triclinic Gd3Y13O24 (space group P1, No. 1) was studied in r2SCAN meta-GGA, where its maximum longitudinal piezoelectric strain coefficient equals 0.2 pC/N, its largest e_33 over all crystal orientations equals 0.04 C m⁻², its maximum effective transverse piezoelectric coefficient e31,f equals 0.01 C m⁻², its hydrostatic piezoelectric coefficient d_h equals 0.2 pC/N and its max. piezoelectric shear coefficient d_shear equals 0.2 pC/N.
Within r2SCAN meta-GGA, the (001) surface of Hf2PdSb3 (space group P-4m2) is found to have a surface energy γ of 0.74 J/m².